First-principles data

compound  system  functional  remark  result
a free-standing (100) film of 6 cation layers cut from non-polar orthorhombic (Pbcn) ZrO2  indexed on a 5.0 × 5.6 × 5.2 Å cell, at +3% biaxial strain, bare  HSE06 on r2SCAN+rVV10 geometries  not checked against measurements; the Pbcn crystal isn't quite a minimum  surface energy σ (mean of both faces, relative to the equally strained crystal) 1.6 J/m2; energy with respect to strain-free monoclinic bulk (P21/c) 639.8 meV per cation; vacuum-level difference ΔE_vac between the two sides (absolute value) 0.00 eV
unsupported 6-cation-layer (001) slab cleaved from ferroelectric o-Hf₀.₅Zr₀.₅O₂ (Pca21)  polar axis c, Hf and Zr in alternate planes, at +1.5% biaxial strain, with 1 × (OH⁻ added on the positive face and H⁺ added on the negative face) per 27 Å² cell  LDA on r2SCAN+rVV10 geometries  not checked against measurements  surface energy σ (mean of both faces, relative to the equally strained crystal and free H2O at 0 K) 1.3 J/m2; energy relative to the bulk monoclinic (P21/c) phase without strain and free H2O at 0 K 449.9 meV per cation; energy of the bulk counterpart under the same strain above the strain-free bulk P21/c phase 89.4 meV per cation
a free-standing (-101) film of 8 cation layers cut from monoclinic (P21/c) HfO2  with 1 × (O replaced by 2 Cl) on each face per 35 Å² cell  r2SCAN+rVV10  not checked against measurements  surface energy σ (mean of both faces, relative to the crystal and free HCl and H2O at 0 K) 0.8 J/m2; E_form referenced to monoclinic P21/c bulk and free molecular HCl and H₂O at 0 K 203.8 meV per cation; formation energy of the Cl-substituted slab from the clean slab and HCl with loss of H₂O, per O replaced by 2 Cl (negative if favourable) -2.375 eV; vacuum-level difference ΔE_vac between the two sides (absolute value) 0.00 eV; Δ(E_vac − E_VBM) relative to the bare film (bulk VBM, mean of the two faces) 1.94 eV